DFT results

At the r²SCAN+rVV10 level, w-GaN:Sc with Sc at 41.7% of cation sites ((0001)-oriented film at +1% biaxial strain, single Ga28Sc20N48 special quasirandom structure, lowest unconstrained polarization-switching path found for 48 formula units) shows a volume per cation site (at the transition state) of 25.19 Å³, a c/a ratio (at the transition state) of 1.525 and a theoretical band gap (at the transition state) of 2.58 eV.
According to r²SCAN+rVV10, Pca2₁ ZrO2 with 3.12% Ba on cation sites, compensated by vacancies on 1.56% of O sites ((001)-oriented film at +1% biaxial strain, single Zr31BaO63 special quasirandom structure) has a volume per cation site of 34.70 Å³, a mean polar displacement of the anions from their fluorite sites of 0.278 Å and a mean in-plane stress (positive if tensile) of 4.0 GPa.
At the r²SCAN+rVV10 level, tetragonal (P42/nmc) HfO2 with Sr on 3.12% of the cation sites and compensating vacancies on 1.56% of the O sites (clamped to the polar phase's (111) plane at +1% biaxial strain, in its own lowest orientation, one quasi-random Hf31SrO63 cell) (remark: the tetragonal cell is distorted, and is tetragonal only on average) shows a volume per cation site of 33.52 Å³ and a mean in-plane stress (positive if tensile) of 1.0 GPa.
According to r²SCAN+rVV10, zinc-blende-type Al0.67Sc0.33N alloyed with In at a cation fraction of 2.08% (0 GPa, Al31Sc16InN48 quasirandom supercell, single configuration) has a volume per cation site of 23.44 Å³.
At the r²SCAN+rVV10 level, wurtzite Al0.75Sc0.25N with La on 16.7% of the cation sites ((0001) film at +2% biaxial strain, one quasi-random Al28Sc12La8N48 cell) shows a volume per cation site of 25.96 Å³, a c/a ratio of 1.484, a mean internal parameter u of 0.4028 and a mean in-plane stress (positive if tensile) of 4.2 GPa.
At the r²SCAN+rVV10 level, h-BN-like bulk AlN (layers kept flat) with 16.7 cat.% In overall and alternating In-containing and In-free basal planes (no applied stress or strain, modeled with an Al40In8N48 cell) shows a volume per cation site of 21.17 Å³ and a c/a ratio of 1.286.
At the r²SCAN+rVV10 level, Ti-substituted Pca2₁ HfO2, 6.25% of cation sites ((111) layer under equibiaxial strain of -3%, one Hf30Ti2O64 special quasi-random cell, domain-wall-free switching with interchange of spacer and polar sublayers) shows a volume per cation site (at the transition state) of 32.71 Å³ and a theoretical band gap (at the transition state) of 3.39 eV.
According to r²SCAN+rVV10, tetragonal (P42/nmc) ZrO2 co-doped with 6.25 at.% Ba and 6.25 at.% Mo (cation basis) (0 GPa, Zr28Ba2Mo2O64 quasirandom supercell, single configuration) (remark: the tetragonal cell is distorted, and is tetragonal only on average) has a volume per cation site of 34.86 Å³.